DFT results

Q: What does HSE06 on r2SCAN geometries give for an O atom (bonded to 1 In and 3 Zn; 3.38 Å from the defect) at interstitial H (charge +1; as a hydroxyl; nearest metals Zn at 2.5 Å, Zn at 2.6 Å, In at 2.7 Å, In at 3.0 Å and Zn at 3.3 Å) in amorphous In-Ga-Zn oxide (In:Ga:Zn = 5:1:6) (remark: such values missed their lab check; a learned potential made the glass)?
A: The ¹⁷O quadrupolar coupling constant C_Q is 3.07 MHz.

Task: estimate the DFT-r2SCAN result for a Zn atom (bonded to 4 O; 3.54 Å from the defect) at an O vacancy (charge 0; the missing O was bonded to 1 In, 1 Ga and 1 Zn; nearest metals Zn at 2.2 Å, In at 2.2 Å, Ga at 2.6 Å, Zn at 3.2 Å and Zn at 3.3 Å) in a-InGaZnO4 at a low density of 5.53 g/cm³ (remark: such values missed their lab check; a learned potential made the glass; it may ionize in a larger cell).
Answer: C_Q(⁶⁷Zn) 29.3 MHz and asymmetry parameter η of the electric field gradient tensor 0.60

Q: What does a collision-limit estimate on ωB97M-V//PBE0-D3(BJ) give for the gas-phase reaction Hf(NMe2)2(OH)2 → Hf(NMe2)(OH)2 + NMe2 (remark: not checked against measurements)?
A: The upper-bound log10 k(p→∞) at 200 °C, with k in s⁻¹ is -22.8, the upper-bound log10 k(p→∞) at 300 °C, with k in s⁻¹ is -15.6 and the upper-bound log10 k(p→∞) at 400 °C, with k in s⁻¹ is -10.5.

Task: estimate the DFT-r2SCAN result for polar o-ZrO2 (Pca21) with 12.5% La on the cation sublattice in adjacent-site clusters and 3.12% compensating vacancies on the O sublattice (Zr28La4O62 periodic cell, no epitaxial constraint, relaxed lattice) (remark: the polar phase is strongly distorted).
Answer: ε_r^S (static, mean) 37.6, static dielectric constant along the long a axis at fixed strain 28.9, ε_b at fixed strain (static) 32.1 and static k value along the polar c axis at fixed strain 52.0

Task: estimate the HISS result for a Si-site vacancy near SiO2 on Si(001), model #3 (d_int = 3.4 Å (in Si, from interface #1)) (remark: one site in one model; a nearby site is lower; a lower state of another sort isn't counted; includes a wider rearrangement of the stack; the same calculation in HSE06 missed its lab check).
Answer: Fermi energy relative to the Si VBM at which charge states 0 and -1 are equally stable 1.13 eV

Task: estimate the r2SCAN on r2SCAN+rVV10 geometries result for a Si atom (bonded to N and 3 C) of intact adsorbed SiMe3(NMe2) on fluorinated monoclinic HfO2(-111), with 18.3 F per nm² (coverage 0.76 per nm²) (remark: the surface is metastable, as it has a lower form; a bond of the surface opens).
Answer: Bader charge on Si in the ground state 2.82 e, final-state Bader charge of Si, including the core-hole charge 2.00 e and Bader electron gain ΔN of the adsorbate in response to core ionization (overestimates the transferred charge) 0.09

Q: What does ωB97X-D3(BJ) give for gaseous Zn(iPr)2⁺ (doublet, cation of: diisopropylzinc)?
A: The zero-point energy correction is 5.013 eV.

Q: What does r2SCAN+rVV10//rev-vdW-DF2 give for the reaction MoF6* → MoF5* + F* on Mo(321) precovered with 10.8 H per nm² (1.11 nm² cell) (remark: the same calculation in rev-vdW-DF2 missed its lab check on clean surfaces' barriers; an adsorbed state may be short-lived; a ligand has nearly left the adsorbed molecule; further bonds break past the saddle)?
A: The energy barrier for the surface reaction from the adsorbed initial state is 0.01 eV.

Task: estimate the r2SCAN+rVV10 result for the etch step (*O)3SiH + HCl(g) → (*O)2SiHCl + *OH (HCl breaking the Si-O back bond) on (101)-oriented α-cristobalite SiO2 with 4.9 single surface silanol groups per square nanometer (simulation cell of 1.63 nm²).
Answer: Si-Cl distance at the transition state (a bond that the reaction forms) 2.28 Å, O-H distance at the transition state (a bond that the reaction forms) 0.99 Å, chlorine–hydrogen separation in the transition state for the bond that breaks 2.04 Å and silicon–oxygen separation in the transition state for the bond that breaks 1.91 Å

Task: estimate the DFT-r2SCAN result for a Ga atom (neighbours O at 1.83, 1.89 and 1.90 Å; H at 1.57 Å; nearest metal Ga at 3.00 Å; 1.57 Å from the defect) at an O vacancy holding one H (charge 0; as H on metal; the missing O was bonded to 3 Ga; nearest metals Ga at 1.7 Å, Ga at 2.2 Å, Ga at 2.4 Å, Ga at 3.1 Å and Zn at 3.5 Å) in Ga-Zn-O in the amorphous phase (Ga:Zn at. ratio 5:1) (remark: not checked against measurements; a learned potential made the glass; this method's Ga and In couplings were 30 to 70% too small in two measured radicals; the isotropic part lacks core polarization; this form is never the stable one in HSE06).
Answer: A_iso(⁶⁹Ga) -121 MHz, ⁶⁹Ga hyperfine tensor eigenvalue closest to zero -102 MHz, principal value of A(⁶⁹Ga) with the second-largest magnitude -128 MHz and gallium-69 principal hyperfine parameter A of largest magnitude -133 MHz

Task: estimate the DFT-HSE06 result for copper replacing zinc next to a zinc vacancy in zincite (zinc oxide) (lowest-energy structure taken separately for each charge) (remark: not checked against measurements).
Answer: formation energy relative to the unstrained crystal at -1.5% hydrostatic volume strain, defect charge 0 22 meV, formation energy relative to the unstrained crystal at +1.5% hydrostatic volume strain, defect charge 0 -41 meV, formation enthalpy change of the defect in charge state 0 with -2% equibiaxial strain in the (001) plane -25 meV, formation enthalpy change of the defect in charge state 0 with +2% equibiaxial strain in the (001) plane -93 meV, strain-induced shift in formation energy for the lowest-energy defect orientation, uniaxial stress along [100], -1% strain, q = 0 -18 meV and strain-induced shift in formation energy for the lowest-energy defect orientation, uniaxial stress along [100], +1% strain, q = 0 -21 meV

Task: estimate the DFT-HSE06 result for a substitutional fluorine impurity (F_O) in amorphous Ga2O3 (O position with first-shell Ga at 1.81, 1.87, 1.92 Å in the undefected host, E_F at the CB minimum, (1/2)F2 and (1/2)O2 as energy references) (remark: a learned potential made the glass; not checked against measurements; one site in one model).
Answer: defect formation energy E^f[X^q] for q = +1 0.51 eV

Task: estimate the r2SCAN on HSE06 geometries result for boron replacing gallium next to a gallium vacancy in hexagonal gallium nitride (charge -2, spin 1/2, about C1 symmetry, nucleus: N with 1 B at 1.66 Å and 3 Ga at 1.99 to 2.00 Å, 2.5 Å from the atom with the most spin).
Answer: ¹⁴N quadrupole coupling constant e²qQ/h 0.78 MHz and N↑ − N↓ in the atom's Voronoi cell 0.073 electrons

Task: estimate the ωB97M-V/SMD//B3LYP-D4 with no outer waters result for the aqueous equilibrium [NbO(OH)4(H2O)]⁻ + C2H2O4 ⇌ [NbO(C2O4)(OH)2(H2O)]⁻ + 2 H2O (ligand, in any protonation state: oxalate) (remark: not checked against measurements, and ωB97M-V/SMD's mean absolute error on binding constants is 8.1 log units).
Answer: log10(K_eq) at T = 25 °C 19.2 and ΔG° of reaction at 25 °C -109.4 kJ mol⁻¹

Task: estimate the DFT-r2SCAN result for an O atom (bonded to 2 In and 2 Zn; 3.15 Å from the defect) at interstitial H (charge +1; as a hydroxyl; nearest metals Zn at 2.4 Å, In at 2.7 Å, In at 2.7 Å, In at 2.7 Å and Ga at 3.4 Å) in amorphous InGaZnO_x (In/Ga/Zn molar ratio 3/1/2) (remark: not checked against measurements; a learned potential made the glass; without the cell's charged background, about 0.2 eV higher per unit of positive charge; with the core hole its sign may differ).
Answer: initial-state O 1s core-level binding energy shift relative to the O average in the defect-free film 0.05 eV and initial-state O 1s core-level shift (CLS) from the same atom's binding energy in the pristine structure 0.26 eV

Task: estimate the r2SCAN with HSE06 band edges result for a sodium interstitial defect in alpha-silicon nitride in P31c (remark: the carriers may be the host's own; a lower state may be missing; a further charge may be stable).
Answer: only thermodynamically stable charge state 1 e